Calculated properties

LC-ωPBE-D3(BJ)/SMD//B3LYP-D4 with no outer waters run on aqueous conversion of [BiCl2(OH)(H2O)2] (distorted square pyramidal, singlet) to [BiCl2(OH)] (trigonal pyramidal, singlet), balanced with H2O(l) (remark: not checked against measurements) finished: change in standard Gibbs free energy at 25 °C = -8.3 kJ mol⁻¹
ωB97M-V/SMD//B3LYP-D4 with no outer waters run on the aqueous conversion of [Ni(H2NSO3)(H2O)5]⁺ (octahedral, triplet, ligand bound by 1 amide N) to [Ni(H2NSO3)(H2O)4]⁺ (octahedral, triplet, ligand bound by 1 amide N and 1 sulfuryl O), balanced by liquid water; ligand, in any protonation state: sulfamate (remark: not checked against measurements; a structure keeps a stray imaginary mode) finished: change in standard Gibbs free energy at 25 °C = 15.2 kJ mol⁻¹
LC-ωPBE-D3(BJ)/SMD//B3LYP-D4 with no outer waters run on aqueous conversion of [Fe(CN)(H2O)5]⁺ (octahedral, quintet, ligand bound by 1 C) to [Fe(CN)(H2O)4]⁺ (trigonal bipyramidal, quintet, ligand bound by 1 C), balanced by liquid water; ligand, in any protonation state: cyanide (remark: not checked against measurements) finished: change in standard Gibbs free energy at 25 °C = 6.6 kJ mol⁻¹
r2SCAN-D4/SMD//B3LYP-D4 with no outer waters run on the aqueous conversion of [Cu(C2H3N3)2(H2O)3]²⁺ (square pyramidal, doublet, ligand bound by 2 ring N, protonated at ring N ×2) to [Cu(C2H3N3)2(H2O)4]²⁺ (octahedral, doublet, ligand bound by 2 ring N, protonated at ring N ×2), balanced by liquid water; ligand, in any protonation state: 1,2,4-triazole (remark: not checked against measurements) finished: change in standard Gibbs free energy at 25 °C = 6.9 kJ mol⁻¹
ωB97M-V/SMD//B3LYP-D4 with 12 explicit outer waters and a learned potential's vibrations run on the aqueous conversion of [Hf(C3H2O4)(OH)3(H2O)]⁻ (octahedral, singlet, ligand bound by 2 carboxyl O) to [Hf(C3H2O4)(OH)3(H2O)2]⁻ (octahedral, singlet, ligand bound by 1 carboxyl O), balanced by liquid water; ligand, in any protonation state: malonate (remark: not checked against measurements; unsure by about 10 kJ/mol) finished: change in standard Gibbs free energy at 25 °C = 15.0 kJ mol⁻¹
r2SCAN-D4/SMD//B3LYP-D4 with no outer waters run on aqueous conversion of [In(C4H5O4)(OH)(H2O)4]⁺ (octahedral, singlet, ligand bound by 1 carboxyl O, protonated at carboxyl O) to [In(C4H4O4)(H2O)5]⁺ (octahedral, singlet, ligand bound by 1 carboxyl O), balanced by liquid water; ligand, in any protonation state: succinate (remark: not checked against measurements) finished: change in standard Gibbs free energy at 25 °C = -2.0 kJ mol⁻¹
PBE0-D3(BJ)/SMD//B3LYP-D4 with no outer waters run on the aqueous conversion of [Ti(C2O4)(OH)(H2O)3]⁺ (distorted octahedral, singlet, ligand bound by 2 carboxyl O) to [Ti(C2O4)(OH)(H2O)4]⁺ (pentagonal bipyramidal, singlet, ligand bound by 2 carboxyl O), balanced by liquid water; ligand, in any protonation state: oxalate (remark: not checked against measurements) finished: change in standard Gibbs free energy at 25 °C = 16.3 kJ mol⁻¹
ωB97M-V/SMD//B3LYP-D4 with 12 explicit outer waters and a learned potential's vibrations run on aqueous conversion of [Ca(C4H4O6)(H2O)5] (dodecahedral, singlet, ligand bound by 2 alcohol OH and 1 carboxyl O, protonated at coordinated alcohol O ×2) to [Ca(C4H4O6)(H2O)5] (capped trigonal prismatic, singlet, ligand bound by 2 carboxyl O, protonated at alcohol O ×2), ligand, in any protonation state: L-tartrate (remark: not checked against measurements; unsure by about 10 kJ/mol) finished: change in standard Gibbs free energy at 25 °C = 34.0 kJ mol⁻¹
LC-ωPBE-D3(BJ)/SMD//B3LYP-D4 with no outer waters run on aqueous conversion of [Ru(NO3)(H2O)5]⁺ (octahedral, singlet, ligand bound by 1 O) to [Ru(NO3)(H2O)4]⁺ (octahedral, singlet, ligand bound by 2 O), balanced by liquid water; ligand, in any protonation state: nitrate (remark: not checked against measurements) finished: change in standard Gibbs free energy at 25 °C = 19.3 kJ mol⁻¹
LC-ωPBE-D3(BJ)/SMD//B3LYP-D4 with no outer waters run on aqueous conversion of [SbCl3(H2O)] (seesaw, singlet) to [SbCl3] (trigonal pyramidal, singlet), balanced with H2O(l) (remark: not checked against measurements) finished: change in standard Gibbs free energy at 25 °C = -4.3 kJ mol⁻¹
ωB97M-V/SMD//B3LYP-D4 with 12 explicit outer waters and a learned potential's vibrations run on aqueous conversion of [Cu(C5H7O2)(OH)(H2O)3] (octahedral, doublet, ligand bound by 2 carbonyl O) to [Cu(C5H7O2)(OH)(H2O)2] (square pyramidal, doublet, ligand bound by 2 carbonyl O), balanced by liquid water; ligand, in any protonation state: acetylacetonate (remark: not checked against measurements; unsure by about 10 kJ/mol) finished: change in standard Gibbs free energy at 25 °C = 3.0 kJ mol⁻¹
LC-ωPBE-D3(BJ)/SMD//B3LYP-D4 with no outer waters run on aqueous conversion of [Zn(C2H4NO2)(OH)(H2O)3] (octahedral, singlet, ligand bound by 1 amine N and 1 carboxyl O) to [Zn(C2H4NO2)(OH)(H2O)2] (trigonal bipyramidal, singlet, ligand bound by 1 amine N and 1 carboxyl O), balanced by liquid water; ligand, in any protonation state: glycinate (remark: not checked against measurements) finished: change in standard Gibbs free energy at 25 °C = -16.2 kJ mol⁻¹